Computed values

Calculations on YPt4In (F-43m) with PET-OMat-S (machine-learned potential) yield a Voigt–Reuss–Hill shear modulus of 56.25 GPa, an E_Hill of 150.8 GPa, a second-order elastic constant C11 of 213.3 GPa, a second-order elastic constant C12 of 129.8 GPa, a second-order elastic constant C44 of 68.65 GPa and a Voigt-Reuss-Hill Poisson ratio ν_VRH of 0.341.
Calculations on Cs2Mg2Si2O7 (P-31m) with DFT (PBEsol) yield a Voigt–Reuss–Hill shear modulus of 58.46 GPa, an E_Hill of 149.1 GPa, a second-order elastic constant C11 of 202.2 GPa, a second-order elastic constant C12 of 82.71 GPa and a second-order elastic constant C13 of 42.58 GPa.
With DFT (PBEsol), we obtain for Ge5SnN8 (R-3m) a Voigt–Reuss–Hill shear modulus of 150.6 GPa, an E_Hill of 367.1 GPa, a second-order elastic constant C11 of 447.8 GPa, a second-order elastic constant C12 of 122.9 GPa and a second-order elastic constant C13 of 87.39 GPa.
With DFT (PBEsol), we obtain for ordered ZnIn1.5Ga0.5O4 (R-3m) a Voigt–Reuss–Hill shear modulus of 64.05 GPa, an E_Hill of 168.9 GPa, a second-order elastic constant C11 of 247.0 GPa, a second-order elastic constant C12 of 114.3 GPa and a second-order elastic constant C13 of 103.3 GPa.
Calculations on Y2PtAg (Fm-3m) with PET-OMAD-S (machine-learned potential) yield a Voigt–Reuss–Hill shear modulus of 36.28 GPa, an E_Hill of 96.88 GPa, a second-order elastic constant C11 of 138.1 GPa, a second-order elastic constant C12 of 78.06 GPa, a second-order elastic constant C44 of 41.19 GPa and a Voigt-Reuss-Hill Poisson ratio ν_VRH of 0.335.
With MACE-MPA-0+D3(BJ) (machine-learned potential), we obtain for CuAgTe4O10 (P-1) a Voigt–Reuss–Hill shear modulus of 17.20 GPa, an E_Hill of 45.11 GPa and a Voigt-Reuss-Hill Poisson ratio ν_VRH of 0.311.
Calculations on Au3Cu5 (Cmmm) with EAM (force field) yield a Voigt–Reuss–Hill shear modulus of 25.58 GPa, an E_Hill of 71.51 GPa, a Voigt-Reuss-Hill Poisson ratio ν_VRH of 0.398, a longitudinal acoustic velocity (polycrystalline average) of 3.332 km s⁻¹, a polycrystalline shear wave velocity of 1.372 km s⁻¹ and a Debye temperature from elastic constants of 192.3 K.
With PET-OMat-S (machine-learned potential), we obtain for Li2MgBr3Cl (Amm2) a Voigt–Reuss–Hill shear modulus of 13.41 GPa, an E_Hill of 33.04 GPa, a maximum phonon frequency at Γ (simulation cell) of 332.9 cm⁻¹, a mixing energy relative to Li2MgBr4 and Li2MgCl4 in the Cmmm structure of 4.439 meV per atom, a Voigt-Reuss-Hill Poisson ratio ν_VRH of 0.232 and a longitudinal acoustic velocity (polycrystalline average) of 3.470 km s⁻¹.
Calculations on MgGa2S4 (P-42m) with PBEsol+D3(BJ)-ATM yield a Voigt–Reuss–Hill shear modulus of 23.23 GPa, an E_Hill of 60.45 GPa, a second-order elastic constant C11 of 76.22 GPa, a second-order elastic constant C12 of 58.05 GPa and a second-order elastic constant C13 of 33.78 GPa.
Calculations on B2Cl3I3 (Pm) with rVV10 yield a Voigt–Reuss–Hill shear modulus of 3.20 GPa, an E_Hill of 8.54 GPa and a Voigt-Reuss-Hill Poisson ratio ν_VRH of 0.335.
Calculations on K3AuI2 (I4/mmm) with DFT (LDA) yield a Voigt–Reuss–Hill shear modulus of 6.93 GPa, an E_Hill of 18.19 GPa, a second-order elastic constant C11 of 25.49 GPa, a second-order elastic constant C12 of 19.36 GPa and a second-order elastic constant C13 of 3.61 GPa.
With PET-OMAD-S (machine-learned potential), we obtain for Ni3PdO4 (Fmmm) a Voigt–Reuss–Hill shear modulus of 49.33 GPa, an E_Hill of 136.1 GPa, a maximum phonon frequency at Γ (simulation cell) of 648.8 cm⁻¹, a mixing energy relative to PdO and NiO in the P42/mmc structure of 9.502 meV per atom, a Voigt-Reuss-Hill Poisson ratio ν_VRH of 0.380 and a longitudinal acoustic velocity (polycrystalline average) of 6.013 km s⁻¹.